Computed values

bare TiN(100) vs. amorphous Al<sub>2</sub>O<sub>3</sub> (7.2 OH nm⁻²), initial uptake of bis(ethylbenzene)molybdenum with no inhibitor, precursor gas at 10 Pa | transition-state theory on rev-vdW-DF2//r²SCAN+rVV10 (no better than guessing on published processes) (remark: this method missed its lab check on sticking probabilities; first steps on ideal surfaces, not a film's selectivity; one patch of a glass that a learned potential made; the slab has a lower form; this approach missed its lab check on selectivity; uptake on Al2O3 may be too low; uptake on TiN(100) may be too high) | log10 of the uptake rate on TiN(100) over that on Al<sub>2</sub>O<sub>3</sub> at 150 °C: 5.6